## the gas-phase reaction Cu(nacnac)(thf) → Cu(nacnac) + THF, nacnac: N,N'-dimethyl-2,4-pentanediiminato, thf: tetrahydrofuran
PBE0-D3(BJ) results
d(Cu-O) to the leaving ligand in the reactant: 2.113 angstrom
overall Wiberg-Mayer bond order between the leaving ligand and the rest of the complex: 0.14
compliance-based force constant of the bond that breaks: 45 N/m
QTAIM charge of the leaving ligand in the reactant: 0.03 e
vertical bond dissociation energy, electronic energy only: 60 kJ mol⁻¹